| compound | space group | case | functional | theoretical minimum direct energy gap [eV] |
|---|---|---|---|---|
| ScGaAl2N4 | P3m1 | - | GW (G0W0@PBE) | 3.930 |
| ordered CdSe0.375Te0.625 | Pm, No. 6 | -3.6% uniaxial strain along [010], other dimensions held | DFT (PBE) | 0.148 |